Computed values

According to r2SCAN meta-GGA, ordered In0.5Ga0.5S (I4/mcm, tetragonal) has an average on-site force constant of In of 57 N/m, an average on-site force constant of Ga of 190 N/m and an average on-site force constant of S of 128 N/m.

According to r2SCAN meta-GGA, Li4(OH)3Cl (P2_1/m, monoclinic) has a percent expansion of the a axis for 1% volume expansion of 0.23, a percent change in lattice parameter b per 1% change in volume of 0.35 and a percent change in lattice parameter c per 1% change in volume of 0.45.

According to r²SCAN+rVV10, SnSeS (P6_3mc, hexagonal) (at 300 K) has a v_median of heat carriers along the axis of largest κ of 2.2 km s⁻¹ and a median heat-carrier lifetime in the most thermally conductive direction of 12 ps.

According to r2SCAN meta-GGA, lithium hydrogen fluoride (LiHF2) (R-3m, rhombohedral) has a minimum hydrogen–fluorine bond distance d_min of 1.13 angstrom and a minimum lithium–fluorine bond distance d_min of 2.01 angstrom.

According to r2SCAN meta-GGA, CsSbClF3 (I-42m, tetragonal) has a powder SHG coefficient of 0.09 pm/V, a maximum SHG coefficient d for parallel pump and harmonic polarizations of 0.13 pm/V and a nonlinear optical Miller delta δM of 0.018 pm/V.

At the r2SCAN meta-GGA level, wadeite-type potassium tetrasilicate (at 300 K) shows an upper cut-off frequency enclosing 50% of the integrated spectral thermal conductivity κ(ω) of 81 cm-1 and an upper cut-off frequency enclosing 90% of the integrated spectral thermal conductivity κ(ω) of 383 cm-1.

At the HSE06 hybrid DFT level, Ca2AgCuF8 (P-1, triclinic) shows an ε∞ of 2.41, an optical refractive index of 1.55, an optical birefringence of 0.155, a sub-gap reflectivity R of 0.047 and a high-frequency polarizability α∞ of 12.2 Å³ per formula unit.

According to r²SCAN+U, Ni3PtO2(BO3)2 (C2/m, monoclinic) (at 300 K) has a v_median of heat carriers along the axis of largest κ of 2.6 km s⁻¹ and a median heat-carrier lifetime in the most thermally conductive direction of 16 ps.

According to r2SCAN meta-GGA, ZnIr2Se4 (Fd-3m) (at 300 K) has an upper cut-off frequency enclosing 50% of the integrated spectral thermal conductivity κ(ω) of 46 cm-1 and an upper cut-off frequency enclosing 90% of the integrated spectral thermal conductivity κ(ω) of 89 cm-1.

At the r²SCAN + SOC level, p-type carriers in SrAl2Ge2 (P-3m1, trigonal) (remark: The undoped crystal's own electrons and holes change the coefficient by 10 μV/K or more up to 10²⁰ per cm³ at 300 K, up to 10²⁰ at 600 K and up to 10²⁰ at 900 K, and the second set's often at heavier doping and lower temperature too. Those values, of which some even have their sign reversed, hang on the overlap, and on giving electrons and holes the same relaxation time. r2SCAN can close a real gap. HSE06 gives these bands no gap) shows a Seebeck coefficient at room temperature and a carrier concentration of 1e+18 cm⁻³ of -54 μV/K, a Seebeck coefficient at room temperature and a carrier concentration of 1e+19 cm⁻³ of -51 μV/K, a Seebeck coefficient at room temperature and a carrier concentration of 1e+20 cm⁻³ of -1 μV/K and a Seebeck coefficient at room temperature and a carrier concentration of 1e+21 cm⁻³ of 30 μV/K.

According to r²SCAN + SOC, n-type conduction in 8H-carborundum has a Seebeck coefficient at 900 K and a carrier concentration of 1e+18 cm⁻³ of -636 μV/K, a Seebeck coefficient at 900 K and a carrier concentration of 1e+19 cm⁻³ of -439 μV/K, a Seebeck coefficient at 900 K and a carrier concentration of 1e+20 cm⁻³ of -247 μV/K and a Seebeck coefficient at 900 K and a carrier concentration of 1e+21 cm⁻³ of -84 μV/K.

At the r2SCAN meta-GGA level, PtInF6 (P-1, triclinic) shows a Pt root mean square displacement (1D RMSD) at 298 K of 0.096 angstrom, an In root mean square displacement (1D RMSD) at 298 K of 0.102 angstrom and a F root mean square displacement (1D RMSD) at 298 K of 0.135 angstrom.

At the HSE06 + SOC level, n-type conduction in ordered In0.5Ga1.5O3 (P-1, triclinic) shows a Seebeck coefficient at 900 K and a carrier concentration of 1e+18 cm⁻³ of -465 μV/K, a Seebeck coefficient at 900 K and a carrier concentration of 1e+19 cm⁻³ of -271 μV/K and a Seebeck coefficient at 900 K and a carrier concentration of 1e+20 cm⁻³ of -106 μV/K.

According to r2SCAN meta-GGA, YMoN3 (P2_1/m, monoclinic) has an Y root mean square displacement (1D RMSD) at 0 K of 0.036 angstrom, a Mo root mean square displacement (1D RMSD) at 0 K of 0.031 angstrom and a N root mean square displacement (1D RMSD) at 0 K of 0.056 angstrom.

According to r2SCAN meta-GGA, GaSb3(PO4)6 (R3, rhombohedral) has a dominant Raman mode frequency of 436 cm-1, a % of total integrated Raman intensity in the dominant peak of 16, a Raman efficiency of the strongest peak of 77 ×10⁻⁹ per cm per sr, a combined scattering efficiency of all Raman-active modes of 470 ×10⁻⁹ per cm per sr and a mean ε∞ of 2.79.

At the r²SCAN + SOC level, BiSnBS4 (P2_1, monoclinic) shows an intrinsic σ/τ along the most conductive axis at 900 K of 0.0017 ×10¹⁸ per Ω m s, an undoped σ/τ along the second-best conducting axis at 900 K of 0.0014 ×10¹⁸ per Ω m s and a lowest principal conductivity over scattering time at 900 K without doping of 0.00043 ×10¹⁸ per Ω m s.

According to HSE06 + SOC, p-type carriers in Mg2CdO3 (P-3m1, trigonal) has a Seebeck coefficient at room temperature and a carrier concentration of 1e+18 cm⁻³ of 787 μV/K, a Seebeck coefficient at room temperature and a carrier concentration of 1e+19 cm⁻³ of 589 μV/K, a Seebeck coefficient at room temperature and a carrier concentration of 1e+20 cm⁻³ of 392 μV/K and a Seebeck coefficient at room temperature and a carrier concentration of 1e+21 cm⁻³ of 199 μV/K.

According to r2SCAN meta-GGA, ilmenite-type LiNbO3 (R-3) has a F_vib including zero-point energy at 50 K of 69 meV per atom, a F_vib including zero-point energy at 100 K of 67 meV per atom, a F_vib including zero-point energy at 200 K of 59 meV per atom, a F_vib including zero-point energy at 298 K of 44 meV per atom, a F_vib including zero-point energy at 600 K of -39 meV per atom and a F_vib including zero-point energy at 1000 K of -204 meV per atom.

At the r²SCAN+rVV10 level, Bi2AsS2 (C2/m) (at 600 K) shows a lattice thermal conductivity along the a axis within a single 100 nm grain of 0.50 W/(m K), a single-grain lattice thermal conductivity κl (b axis, 100 nm grain) of 1.4 W/(m K) and a c-axis lattice thermal conductivity of a single 100 nm grain of 0.54 W/(m K).

At the r2SCAN meta-GGA level, Bi2Si2O7 (C2/m, monoclinic) (remark: has imaginary modes) shows a minimum phonon frequency (negative if imaginary) of -49 cm-1, a phonon cutoff frequency of 1107 cm-1 and a frequency of the uppermost LO branch as q → 0 of 1107 cm-1.

According to r²SCAN+U, BiMnO3 (Pnma) has a u_rms(O) along a at 298 K of 0.092 angstrom, an O rms displacement from equilibrium along b, ⟨u_b²⟩^(1/2), at 298 K of 0.095 angstrom and a square root of the c-axis mean-square displacement (MSD) of O at 298 K of 0.095 angstrom.

At the r2SCAN meta-GGA level, samarium monoaluminate perovskite shows a ΔHf of -3.61 eV/atom. As measured, it has a formation enthalpy of -1790 kJ/mol, or -3.7104 eV/atom (perovskite, 298 K).

According to HSE06 + SOC, holes in Ag3(SO4)F (P-43m) has a Seebeck coefficient at room temperature and a carrier concentration of 1e+18 cm⁻³ of 625 μV/K, a Seebeck coefficient at room temperature and a carrier concentration of 1e+19 cm⁻³ of 427 μV/K, a Seebeck coefficient at room temperature and a carrier concentration of 1e+20 cm⁻³ of 235 μV/K and a Seebeck coefficient at room temperature and a carrier concentration of 1e+21 cm⁻³ of 87 μV/K.

According to r²SCAN + SOC, electrons in PNF2 (Cmc21) has a maximum power factor divided by relaxation time at room temperature of 17 ×10¹⁰ W/(m K² s), a maximum power factor divided by relaxation time at 600 K of 38 ×10¹⁰ W/(m K² s) and a maximum power factor divided by relaxation time at 900 K of 60 ×10¹⁰ W/(m K² s).

At the r2SCAN meta-GGA level, PdAl2 (Fm-3m, cubic) shows a ħω_ph at 50% of cumulative ρ(77 K) of 12 meV.

At the r²SCAN+U level, Mn15O20Br6 (Fm-3m, cubic) (remark: without LO-TO splitting) shows a highest optical phonon frequency at Γ of 689 cm-1.

At the r2SCAN meta-GGA level, AgZn2F6 (P4_2/mnm, tetragonal) (remark: has imaginary modes; without LO-TO splitting) shows a highest optical phonon frequency at Γ of 507 cm-1.

At the r²SCAN + SOC level, lanthanum aluminum germanide (LaAlGe) (I4_1md, tetragonal) (remark: The undoped crystal's own electrons and holes change the coefficient by 10 μV/K or more up to 10²⁰ per cm³ at 300 K, up to 10²¹ at 600 K and up to 10²¹ at 900 K, and the second set's often at heavier doping and lower temperature too. Those values, of which some even have their sign reversed, hang on the overlap, and on giving electrons and holes the same relaxation time. r2SCAN can close a real gap. HSE06 gives these bands no gap) shows an a-axis electrical conductivity per relaxation time σ/τ of the undoped material at room temperature of 43 ×10¹⁸ per Ω m s, an a-axis electrical conductivity per relaxation time σ/τ of the undoped material at 600 K of 61 ×10¹⁸ per Ω m s, an a-axis electrical conductivity per relaxation time σ/τ of the undoped material at 900 K of 82 ×10¹⁸ per Ω m s, an intrinsic c-axis conductivity per unit relaxation time (σc/τ) at room temperature of 28 ×10¹⁸ per Ω m s, an intrinsic c-axis conductivity per unit relaxation time (σc/τ) at T = 600 K of 41 ×10¹⁸ per Ω m s and an intrinsic c-axis conductivity per unit relaxation time (σc/τ) at T = 900 K of 56 ×10¹⁸ per Ω m s.

At the r2SCAN meta-GGA level, Cs2RbYF6 (Fm-3m, cubic) (remark: has imaginary modes) shows a minimum phonon frequency (negative if imaginary) of -72 cm-1 and a phonon cutoff frequency of 492 cm-1.

According to r²SCAN and HSE06, CrGeON (Pmc21) has a second-order elastic constant C44 of 92.7 GPa, a second-order elastic constant C55 of 17.4 GPa and a second-order elastic constant C66 of 41.0 GPa.

According to r²SCAN + SOC, electrons in Mg8ZnN6 (P63/mcm) has a Seebeck coefficient at room temperature and a carrier concentration of 1e+18 cm⁻³ of -284 μV/K, a Seebeck coefficient at room temperature and a carrier concentration of 1e+19 cm⁻³ of -114 μV/K and a Seebeck coefficient at room temperature and a carrier concentration of 1e+20 cm⁻³ of -30 μV/K.

According to r²SCAN and r²SCAN+rVV10, Pd(SO4)2 (C2/m, monoclinic) has a low-frequency dielectric constant of 6.8.